Computed values

| Formula | Symmetry | Method | Remark | Formation energy [eV/atom] |
|---|---|---|---|---|
| Bi8TeSe3P2 | Pm | r2SCAN+D3(BJ) | - | -0.09 |
| W₃TaS₈ | #187 | vdW-DF-C09 | doubtful: it includes the strain energy of another functional's geometry | -1.14 |